Computed values

Crystal	Case	Functional	Remark	Result
surface reaction BBr(ads) → B(ads) + Br(ads) on Mo(110)	-	optB88-vdW//rev-vdW-DF2	the same calculation in rev-vdW-DF2 missed its lab check	E_a from the adsorbed reactant 0.10 eV
CHCHCCH(ads) → CHCCHC(ads) + H(ads) on the Ru(101̄1) surface	-	r2SCAN+rVV10//rev-vdW-DF2	the same calculation in rev-vdW-DF2 missed its lab check	E_a from the adsorbed reactant 0.50 eV
reaction Mo(Cp)* → Mo* + (Cp)* on Si-terminated Mo3Si(110)	-	optB88-vdW//rev-vdW-DF2	the same calculation in rev-vdW-DF2 missed its lab check	E_a from the adsorbed reactant 2.50 eV
dissociation of Rh(cyclo[C(CHCH₃)CHCHCHCH])(COD)* into Rh(COD)* and cyclo[C(CHCH₃)CHCHCHCH]* on the Rh(111) surface	cod: 1,5-cyclooctadiene	optB88-vdW//rev-vdW-DF2	the same calculation in rev-vdW-DF2 missed its lab check	E_a from the adsorbed reactant 0.05 eV
the reaction cyclo[CCCH2CH2CHCCH2CH]* → CCH2CH2CHCCH2CHC* on Ir(211)	-	rev-vdW-DF2	this method missed its lab check	E_a from the adsorbed reactant 0.92 eV
SiCl₂CH₃(a) → CH₃(a) + SiCl₂(a) on the Si-terminated (111) surface of TiSi₂ with the C54 structure	-	optB88-vdW//rev-vdW-DF2	the same calculation in rev-vdW-DF2 missed its lab check	E_a from the adsorbed reactant 0.92 eV
the reaction Al(N(CH3)2)2F* → Al(N(CH3)2)F* + N(CH3)2* on Al/Ir-terminated IrAl(110)	-	rev-vdW-DF2	this method missed its lab check	E_a from the adsorbed reactant 0.85 eV; saddle-point energy with respect to the gaseous reactant -2.13 eV